First-principles data

InGaZnO4 in P2/m, Al on Zn's site next to Mg on Zn's site, Ga and Zn ordered in rows, charge +1, atom: Mg with 5 O at 1.96 to 2.19 Å, part of the defect by r²SCAN ΔSCF (remark: such values missed their lab check, which had only other elements; the frozen core may make Mg's shifts 10 to 20% too large) -> Mg 2p core-level binding energy shift relative to substitutional Mg on the Zn site in charge state 0 0.39 eV, initial-state Mg 2p binding-energy shift with respect to the Mg_Zn defect with charge 0 0.37 eV, final-state screening term in ΔE$_{B}$(Mg 2p) relative to Mg_Zn(q = 0) 0.02 eV
amorphous In-Ga-Zn oxide (In:Ga:Zn = 2:1:2), O atom (bonded to 3 In and 1 Ga; 3.31 Å from the defect) at an O vacancy (charge 0; the missing O was bonded to 1 In and 2 Ga; nearest metals Ga at 1.6 Å, Ga at 1.6 Å, In at 2.7 Å, Ga at 3.2 Å and Zn at 3.3 Å) by LAK on r²SCAN geometries (remark: such values missed their lab check; a learned potential made the glass) -> ¹⁷O C_Q -3.30 MHz
RhH(PF$_{3}$)$_{3}$* → RhH(PF$_{3}$)$_{2}$* + PF$_{3}$* on Si-terminated RhSi(011) (MnP type, lattice parameters b < a < c) by harmonic transition-state theory on r²SCAN+rVV10//rev-vdW-DF2 (remark: the same calculation in rev-vdW-DF2 missed its lab check on barriers) -> log10 k$_{fwd}$ (s⁻¹) at 200 °C 8.2, log10 k$_{fwd}$ (s⁻¹) at 300 °C 8.9, log10 k$_{fwd}$ (s⁻¹) at 400 °C 9.3, common logarithm of the rate constant of the back reaction in s⁻¹ per site, at 300 °C and unit coverages 3.9
β-Si$_{3}$N$_{4}$(0001) with 6.0 OH/nm² and 6.0 NH/nm², reaction O-H* + Ru(tmm)(CO)3 → O-Ru(CO)3(tmm·H)* (Ru(tmm)(CO)3 = tricarbonyl(trimethylenemethane)ruthenium) at a full inhibitor layer of bis(dimethylamino)dimethylsilane (bound by SiMe2(NMe2)2 + H* → SiC4H12N* + C2H7N; 2.0 per nm²), less one molecule per cell,, 10 Pa gas pressure, 1.50 nm² cell by transition-state theory on ωB97M-V//r²SCAN+rVV10 (remark: not checked against measurements; the slab has a lower form; with estimated vibrations) -> Arrhenius activation energy E$_{a}$ with the adsorbed state as initial state, T = 250 °C 1.42 eV, log10 of the surface reaction rate constant relative to the adsorbed state, k in s⁻¹, T = 250 °C -1.3, log10(k_−1/s⁻¹) for the reverse step at 250 °C 0.9, log10 of the forward rate per site in s⁻¹ at 250 °C, ignoring the reverse reaction -8.4
HfCl4 adsorbed on a free monolayer of MoS2, coverage 0.72 per nm², intact by r²SCAN+rVV10 -> deformation energy of the surface 0.00 eV, adsorbate contribution to the deformation energy 0.01 eV, adsorbate-surface interaction energy relative to the deformed fragments -0.45 eV, nonlocal dispersion component of E$_{ads}$ -0.34 eV, change in vibrational zero-point energy (ZPE) due to adsorption 0.01 eV, highest adsorbate harmonic frequency 396 cm⁻¹
hydroxylated (101) face of α-cristobalite SiO$_{2}$ with 4.9 OH nm⁻² present as single silanols, band of the bend of OH bonded to Hf and Si (one mode per cell) at the reacting site after the step Hf-O-H* + SiCl4 → Hf-O-SiCl3* + HCl (earlier: HfCl4 binds at O-H and loses Cl as HCl, then H2O replaces the grafted group's Cl with OH, releasing HCl (three times)), supercell cross-section 1.6 nm² by PBEsol (remark: not checked against measurements; a dipole slope is far from the other methods'; the product may have lower forms) -> infrared intensity per cell for polarization perpendicular to the surface 16 km/mol
gas-phase ion-pair formation e⁻ + AlH2(tBu) → AlH(tBu)⁺ + H⁻ + e⁻ by PBE0-D3(BJ)//ωB97X-D3(BJ) (remark: not checked against measurements) -> thermodynamic threshold energy at 0 K 9.20 eV
(100) boundary between ferroelectric domains with polarizations 180° apart in tetragonal BaTiO$_{3}$, under -1.5% biaxial strain in the plane normal to the polar axis by r²SCAN+rVV10 (remark: not checked against measurements) -> computed band gap (of a single domain, on the supercell's k-mesh) 2.31 eV, computed band gap (with the walls, on the supercell's k-mesh) 2.30 eV, VBM position relative to the single-domain VBM 0.00 eV, CBM relative to the single-domain CBM -0.01 eV
model 2 of the amorphous SiO$_{2}$/amorphous InGaZnO$_{4}$ heterostructure, Si atom (bonded to 4 O at 1.56 to 1.88 Å; 2.9 Å from the defect's centre; 4.9 Å into the amorphous SiO2 from the interface) at an O vacancy (charge +2; 4.4 Å into the amorphous SiO2 from the interface) in a stack by r²SCAN ΔSCF on HSE06 geometries (remark: atoms' shifts narrowly missed their lab check; one small model of the interface; not converged with the cell's size; a final state kept from drawing electrons into an empty level; the frozen core made Si's shifts 12% too large in test molecules) -> Si 2p BE shift vs. the same atom without the defect 2.34 eV
Y substituting for Hf paired with an O vacancy at the 180° domain wall on (010) in polar orthorhombic (Pca2₁) HfO$_{2}$, defect complex of charge +1 at (0, 0, 0) and (-0.25, -0.25, 0.25) in the paraelectric parent cell, 3-coordinated O site, one per 53 Å² of wall, tetragonal pattern unreversed, polar layers unshifted, oxygen staying within its cation tetrahedron as the wall advances by r²SCAN+rVV10 (remark: not checked against measurements; the wall slides freely from some places; only estimated from the clean wall's barrier; uncorrected for its images' field, which can attract the wall) -> overall energy barrier for the domain wall to pass the defect, easier direction 1.515 eV, E$_{a}$ for domain-wall motion past the defect (overall, hard direction) 1.624 eV
ScAlGe (scandium aluminum germanide) in No. 63, geometry optimized at the r²SCAN level, axis convention a < c < b by r²SCAN + Boltzmann transport with a constant relaxation time (remark: this method missed its lab check on Hall coefficients for a constant mean free path; a component's sign depends on the scattering that is assumed) -> 295 K ordinary Hall coeff. (low field, B along a, − for electrons, + for holes) -0.407 ×10⁻¹⁰ m³/C, ordinary R$_{H}$ (B ∥ b, B → 0, 295 K) -3.00 ×10⁻¹⁰ m³/C, ordinary Hall resistivity per unit field ρ$_{H}$/B at 295 K for weak B along c (negative for electron-like conduction) 6.02 ×10⁻¹⁰ m³/C, orientation-averaged normal Hall coefficient at 295 K (low field, negative for n-type conduction) 0.872 ×10⁻¹⁰ m³/C
CuAu-ordered GaAlAs$_{2}$, N interstitial defect ($\mathrm{N_{i}}$), ordered alloy by r²SCAN with HSE06 band edges (remark: a lower state may be missing; such peaks were too low in GaN) -> emission peak energy for radiative hole capture in charge state -1 0.54 eV
amorphous In-Ga-Zn oxide (In:Ga:Zn = 2:2:1), Ga atom (bonded to 4 O; 2.95 Å from the defect) at interstitial H (charge -1; as a hydroxyl; nearest metals Zn at 2.5 Å, Ga at 2.5 Å, In at 2.8 Å, Zn at 2.8 Å and In at 3.0 Å) by r2SCAN (remark: not checked against measurements; a learned potential made the glass; metals trap two of the electrons, and in HSE06 such forms are almost never as stable as charge +1; without the cell's charged background, about 0.2 eV higher per unit of positive charge; with the core hole its sign may differ) -> ΔE$_{B}$(Ga 1s, initial state) with respect to the pristine-film Ga average -0.13 eV, ΔE$_{B}$(Ga 1s, initial state) with respect to the same site in the defect-free cell 0.08 eV
initially clean TiN(100) with 8.4 nm⁻² of N replaced, each by 2 O, removal of one surface atom as NO(g), 0.71 nm^2 surface supercell by RPBE//r²SCAN+rVV10 (remark: not checked against measurements; a rebuilt layer, which a real surface needn't reach; an upper bound) -> E$_{removal}$ (easiest site found, any ligands from the surface) 8.24 eV
gaseous Hf(NCO), name: (isocyanato)hafnium by ωB97M-V//ωB97X-D3(BJ) -> Hf 5d weight in the excess-electron MO of the relaxed anion 88 %, weight of the relaxed anion's excess-electron orbital outside the span of the occupied free-atom shells 9 %, RMS orbital radius of the additional electron in the relaxed negative ion 1.8 angstrom
threefold-coordinated Si atom with one dangling bond and three O neighbours, near the interface between SiO$_{2}$ and Si$_{0.75}$Ge$_{0.25}$(110) strained to the Si lattice, 4.3 Å into the amorphous SiO2 from interface 2, total charge 0, reaction: Si• + H2 → Si-H + H by r²SCAN+rVV10 (remark: one path at one site in one model; the products have a lower arrangement; the same calculation in HSE06 missed its lab check) -> reverse reaction barrier 0.05 eV
thermally activated ALD of Ir on the (111) face of iridium by dosing Ir(EtCp)(1,3-cyclohexadiene), then CH$_{3}$CH$_{2}$I and finally H$_{2}$ in each cycle, doses: 10 Pa for 2 s then 100 Pa for 10 s then 100 Pa for 10 s, with 5 s purges, chd: 1,3-cyclohexadiene by a mean-field microkinetic model on RPBE//rev-vdW-DF2 (worse than guessing on published processes) (remark: this model missed its lab check; the model has no sink for the precursor's carbon, so any that stays limits growth; no growth of Ir; that may be false, as this functional puts deposition too far uphill) -> net number of Ir atoms deposited per unit area per cycle at 100 °C 0.00 atoms/nm²
reaction FeF(CO)$_{4}$(g) → Fe(CO)$_{4}$(g) + F(g) by B2GP-PLYP-D3(BJ)//ωB97X-D3(BJ) (remark: not checked against measurements; a ground state's spin is unsure; spin-contaminated) -> bond dissociation energy (BDE) at 0 K 3.76 eV
solution reaction H$_{2}$O$_{2}$ + Ti(OH)$_{2}$(OOH)(NHTi(OH)$_{3}$) → Ti(OH)$_{2}$(OOH)$_{2}$ + Ti(OH)$_{3}$(NH$_{2}$) (solvent: water), 1 mol dm⁻³ in pure water, undissociated forms, no explicit solvent by r²SCAN-D4/SMD//B3LYP-D4 (remark: checked against only a few measurements) -> reaction Gibbs energy Δ$_{r}$G at 25 °C -60.6 kJ mol⁻¹
a-Al$_{2}$O$_{3}$ (7.2 OH/nm²), reaction O-H* + MoCl5 → O-MoCl4* + HCl at a full inhibitor layer of benzotriazole (bound by benzotriazole + OH* → C6H4N3* + H2O; 3.6 per nm²), less one molecule per cell,, 10 Pa gas pressure, 1.11 nm² cell by transition-state theory on r²SCAN+rVV10 (remark: not checked against measurements; from a constrained structure, not a true saddle; one patch of a glass that a learned potential made; the slab has a lower form; the true top may be higher; with estimated vibrations) -> Arrhenius activation energy E$_{a}$ with the adsorbed state as initial state, T = 400 °C 1.15 eV, log10(ν / s⁻¹) of the reaction out of the adsorbed state at 400 °C 12.6, log10 of the surface reaction rate constant relative to the adsorbed state, k in s⁻¹, T = 400 °C 3.9, base-10 logarithm of the reactive sticking coefficient, 400 °C -3.6
single adatom of W on a one-layer-thick WS$_{2}$ sheet by transition-state theory on HSE06//r²SCAN+rVV10 with r²SCAN+rVV10's prefactor (remark: the same calculation in r2SCAN+rVV10 missed its lab check on barriers; the adatom is metastable, as it's lower once it enters or rearranges the surface) -> hopping rate per path in the easiest direction at 25 °C 3.7e+08 s⁻¹, hopping rate per path in the easiest direction at 100 °C 2.5e+09 s⁻¹, hopping rate per path in the easiest direction at 250 °C 2.3e+10 s⁻¹, hopping rate per path in the easiest direction at 400 °C 7.7e+10 s⁻¹
gas-phase reaction Ru(chd)(CO)2 + B(OH)(OSiH3)2 → RuH(OB(OSiH3)2)(chd)(CO)2, second reactant: a molecular model of boron's hydroxyl; surface modeled: silica; chd: 1,3-cyclohexadiene by ωB97X-D3(BJ) (remark: a species has a lower, rearranged form; the path may end in a higher isomer of the product) -> Ru Hirshfeld charge (product) 0.37 e
bare Ru(0001) versus methylated amorphous SiO$_{2}$ (a model of SiOCH), with 2.8 Si-CH$_{3}$ and 1.4 OH per nm², initial uptake of tricarbonyl(trimethylenemethane)ruthenium after the inhibitor 2,2,6,6-tetramethyl-3,5-heptanedione (enol) (100 Pa; a full layer wherever it stays), precursor pressure of 10 Pa by transition-state theory on r²SCAN+rVV10 (no better than guessing on published processes) (remark: this method missed its lab check on sticking probabilities; first steps on ideal surfaces, not a film's selectivity; one patch of a glass that a learned potential made; the limits are for a further step that takes 1 s or no time; the slab may have a lower form; this approach missed its lab check on selectivity; uptake on Ru(0001) is rough; uptake on SiOCH may be too low) -> lower estimate of log10 of the relative uptake rate, Ru(0001) vs. SiOCH, at T = 250 °C -11.0, lower estimate of log10 of the relative uptake rate, Ru(0001) vs. SiOCH, at T = 350 °C -9.3, orders of magnitude by which uptake on Ru(0001) is faster than on SiOCH at 250 °C, upper limit -9.6, orders of magnitude by which uptake on Ru(0001) is faster than on SiOCH at 350 °C, upper limit -6.0
gas-phase dissociative electron attachment e⁻ + Si(OtBu)3 → Si(OtBu)2 + OtBu⁻ by r²SCAN-D4//ωB97X-D3(BJ) (remark: not checked against measurements) -> thermodynamic threshold energy at 0 K 1.38 eV